Calculated properties

We ran DLPNO-CCSD(T)/CBS//B3LYP-D4 plus ωB97M-V/SMD solvation with no outer waters on the aqueous equilibrium [VO2(H2O)4]⁺ + C2H5NO2 ⇌ [VO(C2H5NO2)(OH)2(H2O)2]⁺ + H2O (ligand, in any protonation state: glycinate) (remark: not checked against measurements, and ωB97M-V/SMD's mean absolute error on binding constants is 8.1 log units) and found that its log10 of the equilibrium constant at 25 °C is 0.0.
We ran LC-ωPBE-D3(BJ)/SMD//B3LYP-D4 with no outer waters on the aqueous equilibrium [Sb(OH)3] + C6H6O2 ⇌ [Sb(C6H4O2)(OH)(H2O)] + H2O (ligand, in any protonation state: catecholate) (remark: not checked against measurements, and ωB97M-V/SMD's mean absolute error on binding constants is 8.1 log units) and found that its log10 of the equilibrium constant at 25 °C is 1.2.
When the substitution step from [Si(C2H3O2)(OH)4]⁻ to [Si(C2H3O2)2(OH)3]⁻ in water (C2H4O2 consumed, H2O released) (ligand, in any protonation state: acetate) is calculated with PBE0-D3(BJ)/SMD//B3LYP-D4 with no outer waters (remark: not checked against measurements, and ωB97M-V/SMD's mean absolute error on binding constants is 8.1 log units), the log10 of the equilibrium constant at 25 °C is 1.5.
When the aqueous equilibrium [Ti(OH)4(H2O)2] + NO3⁻ + H⁺ ⇌ [TiO(NO3)(OH)(H2O)3] + H2O (ligand, in any protonation state: nitrate) is calculated with ωB97M-V/SMD//B3LYP-D4 with 12 explicit outer waters (remark: not checked against measurements, and ωB97M-V/SMD's mean absolute error on binding constants is 1.8 log units), the log10 of the equilibrium constant at 25 °C is 4.3 and the standard Gibbs energy of reaction at 25 °C is -24.7 kJ/mol.